DFT results

Q: What does PET-MAD-S 1.6 (machine-learned potential) give for a freestanding sheet of PbTiCl3I3 (in-plane strain: -1.6%, biaxial)?
A: The energy relative to the unstrained structure is 1.347 meV atom⁻¹ and the mean normal membrane stress (tension positive) is -0.233 N/m.

Task: estimate the DFT (LDA) result for tetragonal Cs2MgH2F2 (I4/mmm, #139) (uniaxial strain ε = -1.5% along [001]).
Answer: energy relative to the unstrained structure 0.545 meV atom⁻¹ and σ_uniaxial (tensile > 0) -0.696 GPa

Q: What does SevenNet-0+D3(BJ) (machine-learned potential) give for CdSnSiGeO7 (P1) (+2% biaxial strain in the (001) plane, other dimensions held)?
A: The energy relative to the unstrained structure is 9.912 meV atom⁻¹ and the mean biaxial stress (tension positive) is 5.983 GPa.

Q: What does PET-MAD-S 1.6+D3(BJ) (machine-learned potential) give for monoclinic Bi4AsTe4Cl (C2/m, #12) (-3% equibiaxial strain in (100))?
A: The energy relative to the unstrained structure is 11.41 meV atom⁻¹ and the mean biaxial stress (tension positive) is -1.896 GPa.

Task: estimate the PET-OMat-S+D3(BJ) (machine-learned potential) result for Sr2HfTiO6 (Amm2) (+3% biaxial strain in the (001) plane).
Answer: energy relative to the unstrained structure 21.78 meV atom⁻¹ and mean biaxial stress (tension positive) 8.459 GPa

Q: What does DFT-PBE give for Cu4OS (P-43m) (+2% uniaxial strain along [111], other dimensions held)?
A: The energy relative to the unstrained structure is 0.608 meV atom⁻¹.

Task: estimate the GFN1-xTB (tight binding) result for monoclinic Ga2O3 (+3% equibiaxial strain in (001)).
Answer: energy relative to the unstrained structure 15.11 meV atom⁻¹ and mean biaxial stress (tension positive) 6.936 GPa

Task: estimate the EAM (force field) result for orthorhombic CoFe (Imma, #74) (under biaxial strain of +1.6% in the (001) plane, other dimensions fixed).
Answer: energy relative to the unstrained structure 7.648 meV atom⁻¹ and mean biaxial stress (tension positive) 6.475 GPa

Q: What does DFT-PBEsol give for tetragonal MgTiCo6C2 (P4/mmm, #123) (+2% axial strain along [100] at fixed cross-section) (remark: doubtful)?
A: The energy relative to the unstrained structure is 5.557 meV atom⁻¹.

Q: What does DFT (LDA) give for In3GaTe2Se2 (P3m1) (+1% uniaxial strain along [1-100])?
A: The energy relative to the unstrained structure is 0.507 meV atom⁻¹ and the σ_uniaxial (tensile > 0) is 0.547 GPa.

Q: What does PET-OMAD-S (machine-learned potential) give for monoclinic SiGe7 (Cm, #8) (-2% equibiaxial strain in (010))?
A: The energy relative to the unstrained structure is 8.190 meV atom⁻¹ and the mean biaxial stress (tension positive) is -2.925 GPa.

Q: What does DFT (r2SCAN) give for orthorhombic Sr2PdO3 (Immm, #71) (+2.4% equibiaxial strain in (001))?
A: The energy relative to the unstrained structure is 11.66 meV atom⁻¹ and the mean biaxial stress (tension positive) is 5.059 GPa.

Q: What does MACE-MPA-0+D3(BJ) (machine-learned potential) give for orthorhombic Sb2Se3 (Pnma) (-0.75% biaxial strain in the (100) plane)?
A: The energy relative to the unstrained structure is 0.564 meV atom⁻¹ and the mean biaxial stress (tension positive) is -0.444 GPa.

Task: estimate the SevenNet-0 (machine-learned potential) result for a sheet of GeTe (+1% biaxial strain in its plane).
Answer: energy relative to the unstrained structure 1.187 meV atom⁻¹ and mean normal membrane stress (tension positive) 0.421 N/m

Task: estimate the PET-OMat-S (machine-learned potential) result for TaNbV (Imma) (-2.25% biaxial strain in the (001) plane).
Answer: energy relative to the unstrained structure 10.82 meV atom⁻¹ and mean biaxial stress (tension positive) -4.703 GPa

Q: What does SevenNet-0 (machine-learned potential) give for orthorhombic ZrTiSi4 (Pmmn, #59) (+1% equibiaxial strain in (010))?
A: The energy relative to the unstrained structure is 1.404 meV atom⁻¹ and the mean biaxial stress (tension positive) is 1.453 GPa.

Q: What does PET-OMat-S (machine-learned potential) give for monoclinic SnGe3O8 (P2, #3) (uniaxial strain ε = -1% along [001])?
A: The energy relative to the unstrained structure is 0.917 meV atom⁻¹ and the σ_uniaxial (tensile > 0) is -2.852 GPa.

Task: estimate the PET-OMat-S (machine-learned potential) result for tetragonal BaAg2O2 (I4_1/amd, #141) (-0.5% equibiaxial strain in (110)).
Answer: energy relative to the unstrained structure 0.351 meV atom⁻¹ and mean biaxial stress (tension positive) -0.585 GPa

Task: estimate the PW91 result for trigonal Si7C (P3m1, #156) (uniaxial strain ε = -0.8% along [11-20]) (remark: doubtful: it includes the strain energy of another functional's geometry).
Answer: energy relative to the unstrained structure 0.645 meV atom⁻¹

Q: What does rev-vdW-DF2 give for LuScO3 (R3m) (+1.5% uniaxial strain along [0001])?
A: The energy relative to the unstrained structure is 1.791 meV atom⁻¹ and the σ_uniaxial (tensile > 0) is 2.562 GPa.

Task: estimate the DFT-PBEsol result for w-BN (uniaxial strain ε = +1.5% along [11-20]).
Answer: energy relative to the unstrained structure 3.700 meV atom⁻¹ and σ_uniaxial (tensile > 0) 13.26 GPa

Task: estimate the PET-OMat-S (machine-learned potential) result for a sheet of VSnS4 (+1% biaxial strain in its plane).
Answer: energy relative to the unstrained structure 1.855 meV atom⁻¹ and mean normal membrane stress (tension positive) 0.797 N/m

Q: What does PBEsol+D3(BJ)-ATM give for tetragonal LiOH (P4/nmm, #129) (uniaxial strain ε = -1.6% along [110])?
A: The energy relative to the unstrained structure is 0.531 meV atom⁻¹ and the σ_uniaxial (tensile > 0) is -1.294 GPa.

Q: What does SevenNet-0 (machine-learned potential) give for orthorhombic Ti2TaAl3 (Pmmm, #47) (+1% equibiaxial strain in (100))?
A: The energy relative to the unstrained structure is 1.149 meV atom⁻¹ and the mean biaxial stress (tension positive) is 1.036 GPa.

Task: estimate the DFT (r2SCAN) result for wurtzite InSb (uniaxial strain ε = -0.75% along [1-100]).
Answer: energy relative to the unstrained structure 0.368 meV atom⁻¹ and σ_uniaxial (tensile > 0) -0.458 GPa

Task: estimate the PET-OMat-S (machine-learned potential) result for TiCoSi (P-62m) (-1% uniaxial strain along [1-100]).
Answer: energy relative to the unstrained structure 0.958 meV atom⁻¹ and σ_uniaxial (tensile > 0) -2.268 GPa

Q: What does rigid-ion Morse (force field) give for trigonal Sr3ZrTi2O9 (P-3m1, #164) (uniaxial strain ε = +1.5% along [0001])?
A: The energy relative to the unstrained structure is 2.265 meV atom⁻¹ and the σ_uniaxial (tensile > 0) is 3.774 GPa.

Task: estimate the SevenNet-0 (machine-learned potential) result for tetragonal Ba2HfRuO6 (P4/mmm, #123) (-0.8% equibiaxial strain in (001)) (remark: not the ground state).
Answer: energy relative to the unstrained structure 1.627 meV atom⁻¹ and mean biaxial stress (tension positive) -2.317 GPa

Task: estimate the GFN1-xTB (tight binding) result for SnSi3Ge4 (P-43m) (-1% biaxial strain in the (001) plane).
Answer: energy relative to the unstrained structure 1.582 meV atom⁻¹ and mean biaxial stress (tension positive) -1.070 GPa

Task: estimate the MACE-MPA-0 (machine-learned potential) result for hexagonal Zn4InGaO7 (P6_3/mmc, #194) (+2.4% equibiaxial strain in (0001)).
Answer: energy relative to the unstrained structure 9.657 meV atom⁻¹ and mean biaxial stress (tension positive) 5.027 GPa

Task: estimate the PET-OMAD-S+D3(BJ) (machine-learned potential) result for a freestanding sheet of Hf3S4Se2 (in-plane strain: -1.5%, biaxial).
Answer: energy relative to the unstrained structure 4.424 meV atom⁻¹ and mean normal membrane stress (tension positive) -1.293 N/m

Task: estimate the PBE+D3(BJ) result for hexagonal WMoSe2Te2 (P-6m2, #187) (-1.2% equibiaxial strain in (0001)).
Answer: energy relative to the unstrained structure 4.190 meV atom⁻¹ and mean biaxial stress (tension positive) -2.461 GPa